[SevenNet-l3i5 (machine-learned potential)] SnGe2O6 (C222) (remark: without LO-TO splitting): highest Γ-point phonon frequency = 958 cm-1
[LDA+U] PbMnI4 (R-3m), biaxially strained by +1% in the (0001) plane: net spin moment = 0.83 Bohr magnetons per atom
[vdW-DF-C09] tungsten trisulfide (Pm-3m): mean density of states in a window of roughly ±0.2 eV centred on E_F = 0.630 states/eV per atom, mean Fermi speed = 5.568 10⁵ m/s
[DFT (PBE)] Sr2HfRuO6 (P4/mmm): E_form = -2.52 eV/atom